Calculated properties

## Au2CuSc3 [P4/mmm]
r²SCAN+SOC results
density of states N(E) averaged over approximately E_F ± 0.2 eV: 0.643 states/eV per atom

## CuRhScSi2 [I-4m2], (100) slab, thickness t = 7.7 Å
HSE06 results
density of states N(E) averaged over approximately E_F ± 0.2 eV: 0.443 states/eV per atom

## HfNbSi6Ti [Imm2], (110) slab, thickness t = 6.9 Å
PBEsol results
density of states N(E) averaged over approximately E_F ± 0.2 eV: 0.516 states/eV per atom

## AlCu2 [P-3m1]
PBEsol results
density of states N(E) averaged over approximately E_F ± 0.2 eV: 0.223 states/eV per atom

## OSrY [C2/m], (001) slab, thickness t = 7.8 Å
HSE06 results
density of states N(E) averaged over approximately E_F ± 0.2 eV: 0.544 states/eV per atom

## Y2NiAl4Si2 [I4/mmm], (001) surface, 9.5 Å film
HSE06 results
density of states N(E) averaged over approximately E_F ± 0.2 eV: 0.538 states/eV per atom

## Ag5In2Sn2 [P-1], (010) slab, thickness t = 10.1 Å
r2SCAN results
remark: doubtful
density of states N(E) averaged over approximately E_F ± 0.2 eV: 0.257 states/eV per atom

## ordered Hf0.75Zr0.25C [P4/mmm]
HISS results
density of states N(E) averaged over approximately E_F ± 0.2 eV: 0.086 states/eV per atom

## As2LaMgNi2 [P-3m1], (10-10) slab, thickness t = 10.7 Å
PBEsol results
density of states N(E) averaged over approximately E_F ± 0.2 eV: 0.565 states/eV per atom

## Cu4Al [I4/m]
HSE06 results
density of states N(E) averaged over approximately E_F ± 0.2 eV: 0.228 states/eV per atom

## Cu5NiPt2 [R3m], (11-20) slab, thickness t = 6.6 Å
PBEsol results
density of states N(E) averaged over approximately E_F ± 0.2 eV: 0.828 states/eV per atom
max. atomic spin moment m_s: 0.700 μB

## Al3Co2Hf3Rh, film with its surfaces parallel to the (10-10) planes, approximately 12 Å thick, indexed in the ordered unit cell, with Nb on the outermost Hf sites
WC results
density of states N(E) averaged over approximately E_F ± 0.2 eV: 0.836 states/eV per atom

## CaGaPdSr [Amm2], (110) slab, thickness t = 10.7 Å
LDA results
density of states N(E) averaged over approximately E_F ± 0.2 eV: 0.746 states/eV per atom

## MgTiCuIn [P4mm], (110) surface, 6.4 Å film
HSE06 results
density of states N(E) averaged over approximately E_F ± 0.2 eV: 0.617 states/eV per atom

## ordered TiW0.5Mo0.5C2 [R3m]
r²SCAN+rVV10+SOC results
density of states N(E) averaged over approximately E_F ± 0.2 eV: 0.337 states/eV per atom

## FeZn2 [Cmcm]
PBEsol results
density of states N(E) averaged over approximately E_F ± 0.2 eV: 0.405 states/eV per atom
spin polarization near the Fermi level: -20.20 %
Voigt–Reuss–Hill shear modulus: 53.29 GPa
VRH-averaged elastic modulus E: 140.3 GPa
max. atomic spin moment m_s: 2.272 μB
ν (Hill average): 0.317

## Ge2Te3 [P-31m], free-standing 2D crystal, 4-layer slab
r²SCAN+SOC results
density of states N(E) averaged over approximately E_F ± 0.2 eV: 0.351 states/eV per atom

## GeMn2Se4 [I-42m]
LDA results
remark: not the ground state
density of states N(E) averaged over approximately E_F ± 0.2 eV: 0.200 states/eV per atom
spin polarization near the Fermi level: 62.35 %
max. atomic spin moment m_s: 4.153 μB

## AsCo2LaN [Cmcm], (100) slab, thickness t = 3.7 Å
WC results
density of states N(E) averaged over approximately E_F ± 0.2 eV: 0.809 states/eV per atom
spin polarization near the Fermi level: -40.75 %
max. atomic spin moment m_s: 0.666 μB

## Pt2W [Cmcm]
HSE03 results
density of states N(E) averaged over approximately E_F ± 0.2 eV: 0.343 states/eV per atom

## CaPtZn3 [Cmcm], (110) surface, 10.3 Å film
r2SCAN results
density of states N(E) averaged over approximately E_F ± 0.2 eV: 0.381 states/eV per atom

## Co2Ge2Y [P4/nmm], (100) slab, thickness t = 6.0 Å
r²SCAN+rVV10 results
density of states N(E) averaged over approximately E_F ± 0.2 eV: 0.621 states/eV per atom

## ordered ZrIn0.5Al0.5 [P4/mmm], (110) slab, thickness t = 4.3 Å
r2SCAN results
density of states N(E) averaged over approximately E_F ± 0.2 eV: 1.781 states/eV per atom

## MgNi2P2 [I4/mmm], (100) slab, thickness t = 9.6 Å
r2SCAN results
remark: doubtful
density of states N(E) averaged over approximately E_F ± 0.2 eV: 0.462 states/eV per atom

## LaRu2Sb2 [I4/mmm], (101) slab, thickness t = 4.1 Å
N12 results
density of states N(E) averaged over approximately E_F ± 0.2 eV: 1.222 states/eV per atom

## BBaRh [P4/nmm]
LDA results
density of states N(E) averaged over approximately E_F ± 0.2 eV: 0.598 states/eV per atom

## Ca2MgRh2 [P4/mbm], (100) slab, thickness t = 13.9 Å
PBEsol results
density of states N(E) averaged over approximately E_F ± 0.2 eV: 0.424 states/eV per atom

## TiMoN [I41md], (110) surface, 5.9 Å film
r²SCAN+rVV10 results
density of states N(E) averaged over approximately E_F ± 0.2 eV: 0.878 states/eV per atom

## AuIn3Sr2 [Cm], (010) slab, thickness t = 9.7 Å
r2SCAN results
density of states N(E) averaged over approximately E_F ± 0.2 eV: 0.535 states/eV per atom

## SrLa5Ag6 [Cmmm], (100) surface, 8.0 Å film
SOGGA results
density of states N(E) averaged over approximately E_F ± 0.2 eV: 1.090 states/eV per atom

## Rh3Ru [I4/mmm]
HSE06 results
density of states N(E) averaged over approximately E_F ± 0.2 eV: 0.827 states/eV per atom

## CdSn2Te3 [I4/mmm]
OFR2 results
density of states N(E) averaged over approximately E_F ± 0.2 eV: 0.176 states/eV per atom